compound & space group & system & functional & remark & result & measured \\
\hline
hexagonal bismuth & P6/mmm, No. 191 & - & r2SCAN+rVV10 & - & heat of formation 0.10 eV/atom & - \\
trigonal Mg2ZnP2 & P3m1, No. 156 & - & r²SCAN & - & calculated smallest direct gap 1.88 eV & - \\
Sm2PdGeRu2O12 & P312 & - & r2SCAN+rVV10 & 4f moments left out & site magnetic moment (max.) 1.56 μB; saturation magnetic polarisation Js 0.00 T; FM stabilisation energy against the most favourable competing order -16 meV per magnetic atom & - \\
monoclinic Cr5S8 & C2/m, No. 12 & - & PBEsol+DMFT at 600 K with a fixed double counting, paramagnetic & - & DMFT bandgap Eg in the PM phase 0.0 eV; largest instantaneous local magnetic moment along one axis from DMFT 3.23 μB; DMFT long-time local moment along one axis in the paramagnetic state, maximum over sites 2.95 μB & - \\
cubic Fe4CoIr3 & Im-3m, No. 229 & - & r²SCAN & - & G 100 GPa; elastic modulus 262 GPa & - \\
orthorhombic K3Li2Ti2F11 & Immm, No. 71 & - & r2SCAN+U & the magnetic order is undecided & site magnetic moment (max.) 0.72 μB; saturation magnetic polarisation Js 0.09 T; FM stabilisation energy against the most favourable competing order 0.0 meV per magnetic atom & - \\
orthorhombic Hf4Zr3N & Cmc21, No. 36 & - & r²SCAN & - & net magnetization 0.00 Bohr magnetons per atom & - \\
TaWOs4Al2 & P4/mmm & (112) surface & r²SCAN & - & surface energy γ 2.66 J/m^2 & - \\
rhombohedral ordered Na0.5Li0.5Sn (0001) & R-3m, No. 166 & - & r²SCAN & - & surface energy γ 0.29 J/m^2 & - \\
monoclinic Cu3InO6 & P21/c, No. 14 & - & r²SCAN & - & net magnetization 0.00 Bohr magnetons per atom & - \\
orthorhombic BaCu2S2 & - & - & r2SCAN+rVV10 & - & G 38 GPa; elastic modulus 98 GPa & - \\
orthorhombic LaMg3N3 & Pnma, No. 62 & without spin polarization & r²SCAN & - & V/N 14.4 Å³ per atom & - \\
cubic Sr16Ti9Tc7O48 & Fm-3m, No. 225 & - & r2SCAN+U & - & V/N 12.2 Å³ per atom & - \\
tetragonal Al2Hf3N5 & I4/mmm, No. 139 & - & r²SCAN & - & heat of formation -1.50 eV/atom & - \\
Ca2LaGaS5 & Pnma & - & PET-MAD, harmonic, on a structure that the potential relaxed and DFT didn't & - & wavenumber of the lowest-lying q = 0 optical phonon computed with an ML potential (negative for an unstable mode) 38 cm^-1; highest zone-centre mode wavenumber from an ML force field neglecting LO/TO splitting 390 cm^-1; lowest cell-doubling zone-boundary phonon frequency (MLIP, imaginary modes shown as negative) 22 cm^-1; most negative phonon frequency (MLIP, 0 if no imaginary modes) 0 cm^-1; upper limit of the phonon spectrum predicted by an ML potential 390 cm^-1; average phonon frequency from a machine-learning interatomic potential 190 cm^-1 & - \\
spinel zinc thioaluminate & - & - & r²SCAN & - & density ρ 3.27 g/cc; energy above the lowest-energy combination of other phases -27 meV per atom; cohesive energy Ec 4.13 eV/atom & density 3.306 g/cm³ (spinel, calculated from lattice parameter) \\